Simulation summary

formula; symmetry; case; method; remark; result
Lu5NiPb3 intermetallic; P6_3/mcm; r²SCAN geometry; HSE06 + Boltzmann transport with a constant mean free path; the same calculation in r2SCAN missed its lab check; "ordinary weak-field Hall coefficient at 295 K (negative if electron-like) (field along a) -6.63 ×10⁻¹⁰ m³/C; ordinary weak-field Hall coefficient at 295 K (negative if electron-like) (field along c) -5.26 ×10⁻¹⁰ m³/C; ordinary weak-field Hall coefficient at 295 K (negative if electron-like) (averaged over directions) -6.18 ×10⁻¹⁰ m³/C"
the gas-phase dissociative ionization e⁻ + Te(SH) → Te⁺ + SH + 2 e⁻; -; -; B2GP-PLYP-D3(BJ)//ωB97X-D3(BJ); not checked against measurements; thermochemical threshold energy at 0 K 11.12 eV